crystal & symmetry & system & observed & functional & result \\
\hline
Zr2O4(CO2) & P-1 & - & - & r2SCAN+rVV10 & cell volume per atom 12 Å³ per atom \\
ZnSbCl7 & C2/m, monoclinic & - & - & r2SCAN+rVV10 & cell volume per atom 24 Å³ per atom \\
YZr2Te3 & I4/mmm & - & - & r2SCAN+rVV10 & cell volume per atom 28 Å³ per atom \\
Sr2Co2ScN3 & P2/m, monoclinic & - & - & r²SCAN & largest site-resolved magnetic moment 1.32 μB; energy gain of the FM state over the most stable alternative spin configuration -294 meV per magnetic atom \\
scandium niobate & I41md, tetragonal & - & - & G0W0 with the Bethe-Salpeter equation (from r2SCAN) & lowest direct exciton energy (G0W0+BSE) 3.90 eV; calculated exciton binding energy Eb accounted for in the optical band gap 0.65 eV \\
SnOS & P-3, trigonal & - & - & r2SCAN+rVV10 & calculated minimum direct energy gap 1.41 eV \\
V3W2B4C3(10-12) surface & P-6m2, hexagonal & - & - & r²SCAN & surface energy γ 3.2 J/m2 \\
GeO2 & Pnma & - & GeO2 (quartz type, P3121): formation enthalpy = -131.7 kcal/mol & r²SCAN & E_f -1.7 eV/atom \\
Zn5O4 & Pmc21, orthorhombic & - & - & r²SCAN & E_f -1.4 eV/atom \\
NbNiAs(112) surface & Pnma, orthorhombic & spin polarisation off & - & GGA-PBEsol & work function 4.5 eV \\
Mn2IrO4(O2) & Pm, monoclinic & - & - & r2SCAN+U & net magnetization 0.6 Bohr magnetons per atom \\
NiAlO2 & C2/m, monoclinic & u: 5.0, double counting: following, bands: pbesol, kelvin: 600 & - & PBEsol+DMFT at 600 K with U = 5 eV & share of the density of states projected onto magnetic ions at the poorer gap edge in dynamical mean-field theory (0 if there is no gap or a wide band sets it) 0.00 % \\
Lu2Ni9Al(131) surface & Cmmm, orthorhombic & - & - & r²SCAN & surface energy γ 2.2 J/m2 \\
CsHgF2 & P-4m2, tetragonal & - & - & HSEsol & calculated minimum direct energy gap 2.45 eV; D_calc 5.81 g/cm3; ΔE vs. competing phases 79 meV per atom \\
FeBe2Si & Fm-3m & - & - & r²SCAN & cell volume per atom 10 Å³ per atom \\
TaPd2Ge3 & I4/mmm & - & - & r²SCAN & D_calc 10.70 g/cm3; ΔE vs. competing phases 245 meV per atom; cohesive energy 4.78 eV/atom; electronic density of states at the Fermi level N(EF) 0.50 per eV per atom \\